Simulation summary

vanadium silver selenide (V₆AgSe₈) (R-3, #148)
functional: r²SCAN
density: 6.022 g/cm³
mean distance to the nearest neighbour: 2.447 Å
lattice constant a: 9.435 Å
lattice constant c: 11.22 Å
mean distance from the V site to its 9 nearest neighbours: 2.617 Å

lanthanum tin silver nitride (LaSnAgN) (Cmcm, #63)
functional: r²SCAN
density: 7.878 g/cm³
mean distance to the nearest neighbour: 2.541 Å
lattice constant a: 3.441 Å
lattice constant b: 18.37 Å
lattice constant c: 5.062 Å
mean distance from the Sn site to its 4 nearest neighbours: 2.444 Å

GeIn₂S₄ (I-4m2, #119)
functional: r²SCAN
density: 4.724 g/cm³
mean distance to the nearest neighbour: 2.549 Å
lattice constant a: 5.411 Å
lattice constant c: 10.34 Å
mean distance from the In site to its 6 nearest neighbours: 2.650 Å

Sc2TiN3 (Cmcm)
functional: r²SCAN
density: 4.675 g/cm³
mean distance to the nearest neighbour: 2.161 Å
lattice constant a: 4.399 Å
lattice constant b: 13.18 Å
lattice constant c: 4.406 Å

Zr-Ti-Mn-Co compound ZrTiMn₂Co₂ (C222₁, #20)
functional: GGA-PBEsol
density: 7.866 g/cm³
mean distance to the nearest neighbour: 2.492 Å
lattice constant a: 6.781 Å
lattice constant b: 6.786 Å
lattice constant c: 6.732 Å

iron gallium silicide (Fe₄Ga₃Si) (Im-3m, #229)
functional: r²SCAN
density: 7.881 g/cm³
mean distance to the nearest neighbour: 2.507 Å
lattice constant a: 5.790 Å
mean distance from the Ga site to its 8 nearest neighbours: 2.507 Å

strontium copper nickel fluoride (SrCu₂NiF₈) (P2/m, #10)
functional: GGA-PBEsol
remark: not the ground state
density: 4.639 g/cm³
mean distance to the nearest neighbour: 2.021 Å
lattice constant a: 4.760 Å
lattice constant b: 6.668 Å
lattice constant c: 4.802 Å
β of the conventional cell: 92.70 °

ZrRuCoGa (F-43m)
functional: GGA-PBEsol
density: 9.354 g/cm³
mean distance to the nearest neighbour: 2.645 Å
lattice constant a: 6.108 Å
mean distance from the Ga site to its 8 nearest neighbours: 2.645 Å

Au₂GeSe₃ (P31m, #157)
functional: GGA-PBEsol
density: 7.647 g/cm³
mean distance to the nearest neighbour: 2.498 Å
lattice constant a: 7.248 Å
lattice constant c: 6.716 Å
shortest distance from Au to another atom: 2.486 Å

Ag3AsO4 (P-43n), -2% biaxial strain in the (001) plane
functional: r²SCAN
density: 6.706 g/cm³
mean distance to the nearest neighbour: 1.941 Å
shortest distance from O to its first shell of neighbours: 1.709 Å
longest distance from O to its first shell of neighbours: 1.709 Å
strain normal to the (001) plane: 2.813 %
experiment: unstrained Ag3AsO4 (P-43n): density 6.657 g/cm³

Rb2Sc2Sb2S (I4/mmm)
functional: r²SCAN
density: 3.933 g/cm³
mean distance to the nearest neighbour: 2.908 Å
lattice constant a: 4.951 Å
lattice constant c: 18.48 Å
mean distance from the Sb site to its 4 nearest neighbours: 3.129 Å

Pd-Li compound Pd₂Li₁₃ (P-1, #2)
functional: r²SCAN
density: 1.925 g/cm³
mean distance to the nearest neighbour: 2.667 Å
lattice constant a: 5.364 Å
lattice constant b: 7.155 Å
lattice constant c: 7.514 Å
mean distance from the Li site to its 12 nearest neighbours: 2.952 Å